At the r²SCAN+rVV10 on r²SCAN geometries level, a single interstitial Ru atom in a-Si2N2O (energetically preferred site of each cell, arithmetic mean over cells) (remark: not checked against measurements; a learned potential made the glass; the guest binds to a flaw of the glass in some cells) shows a transition level above valence band (+2/+1) of 0.24 eV, a transition level above valence band (+1/0) of 0.88 eV and a transition level above valence band (0/-1) of 1.79 eV.
According to HISS, the H_i–V_Zn complex in InGaZnO4 (IGZO) (#10) (ordered cations, spin moment of 1 μB in the +2 charge state and 0 μB in the +1 charge state) (remark: this method missed its lab check) has a transition level above valence band (+2/+1) of 0.83 eV and a transition level below conduction band (+2/+1) of 3.21 eV.
At the DFT-HSE06 level, interstitial Pt in rhombohedral LaAlO3 (R-3c) (remark: a lower state may be missing; spin-orbit coupling matters here, and is left out; less sure for a partly filled d or f shell; r2SCAN misplaces the host's 4f levels; the host's gap may be too narrow; this method missed its lab check) shows a transition level above valence band (+2/0) of 3.58 eV and a transition level below conduction band (+2/0) of 1.84 eV.
According to DD-PBE0 on r²SCAN geometries, an interstitial Cu impurity in hydrogenated silicon carbonitride dielectric (amorphous SiCN:H, [H] = 39 at.%) (energetically preferred site of each cell, arithmetic mean over cells) (remark: not checked against measurements; the glass is a bond-switching model) has a transition level above valence band (+1/-1) of 3.09 eV.
According to r²SCAN with HSE06 band edges, C on O's site in hexagonal La2O3 (P-3m1) (on the 1a site with 6 La + 6 O neighbours at a mean 2.94 Å) (remark: r2SCAN misplaces the host's 4f levels; an unsure finite-size correction; the host's gap may be too narrow) has a transition level above valence band (+6/+4) of 2.06 eV and a transition level below conduction band (+6/+4) of 3.22 eV.
At the DFT-r2SCAN level, interstitial O in amorphous In-Ga-Zn oxide (In:Ga:Zn = 3:2:1) (at a site where it rests at charge 0 as a peroxide ion, with O bonded to Ga at 1.94 Å, Ga at 2.00 Å, and O bonded to Zn at 1.97 Å, Zn at 2.35 Å) (remark: a learned potential made the glass; not checked against measurements, and a related check on crystals missed; one site in one model) shows a transition level above valence band (0/-2) of 0.68 eV.
At the DFT-HSE06 level, a vacancy of Te beside a vacancy of Te in the same plane in free-standing monolayer GaTe (remark: the same atoms are lower as another defect; a charge is only barely stable; such values missed their lab check) shows a transition level above valence band (+2/+1) of 0.05 eV, a transition level below conduction band (+2/+1) of 2.12 eV and a transition level relative to the vacuum level (+2/+1) of -5.68 eV.
According to r²SCAN+rVV10, H_S in free-standing monolayer 1T-SnS2 (remark: such values missed their lab check) has a transition level above valence band (+1/0) of 1.47 eV, a transition level below conduction band (+1/0) of 0.48 eV, a transition level relative to the vacuum level (+1/0) of -5.64 eV, a transition level above valence band (0/-1) of 2.00 eV, a transition level below conduction band (0/-1) of -0.04 eV and a transition level relative to the vacuum level (0/-1) of -5.12 eV.
According to DD-r²SCAN, the V_Zn–N_O complex in B4 zinc oxide (minimum-energy configuration at every charge state) (remark: not checked against measurements) has a transition level above valence band (+1/-2) of 2.16 eV, a pressure coefficient of the transition level's height above the valence band (+1/-2) of -21 meV/GPa and a pressure coefficient of the transition level's depth below the conduction band (+1/-2) of 37 meV/GPa.
According to r²SCAN with HSE06 band edges, Nb on Zr's site in Pb2ZrTiO6 (R3m) (remark: less sure for a partly filled d or f shell; a charge may not be stable; the host's gap is unsure; this method missed its lab check) has a transition level above valence band (+1/0) of 3.34 eV and a transition level below conduction band (+1/0) of 0.54 eV.
According to HISS, the H_i defect in Si2N2O (disilicon dinitride oxide) (#36) (M_tot = 1 μ_B at q = 0, M_tot = 0 μ_B at q = -1) (remark: one charge is never the lowest (negative U); this method missed its lab check) has a transition level above valence band (0/-1) of 3.86 eV and a transition level below conduction band (0/-1) of 3.57 eV.
According to dielectric-dependent range-separated hybrid r²SCAN, the in-layer Fe interstitial defect in free-standing ML 2H-WSe2 (remark: the same atoms are lower as another defect; such values missed their lab check) has a transition level above valence band (+2/+1) of -0.14 eV, a transition level below conduction band (+2/+1) of 2.72 eV, a transition level relative to the vacuum level (+2/+1) of -5.91 eV, a transition level above valence band (+1/0) of 0.94 eV, a transition level below conduction band (+1/0) of 1.64 eV and a transition level relative to the vacuum level (+1/0) of -4.83 eV.